Simulation summary

Formula & Space group & Case & Method & Result \\
\hline
CsRbMgMnF6 & Pmmm & - & HSE & net magnetization 0.50 μB/atom \\
Ba2Mg4In3Ga & No. 115 & B_{i}⁰ center, cell size N_atoms = 30 & HISS & DOS within ~0.4 eV of EF 0.455 states/eV per atom \\
Ni3Ti-type ZrPd3 & - & (0001) face, thickness t = 6.9 Å & GGA-PBEsol & surface energy σ 1.93 J/m2 \\
MgCu5 & No. 155 & - & HSE & DOS within ~0.2 eV of EF 0.233 states/eV per atom \\